Calculated properties

Cl substituting for Co at the Σ9 (221)[1-10] symmetric tilt grain boundary in fluorite CoSi2, 0.79 solute atoms per nm²; PBEsol (remark: not checked against measurements; the solute's site lies off the boundary plane); segregation energy from the same sort of site in bulk CoSi$_{2}$ (negative if bound) at the most stable site: -0.07 eV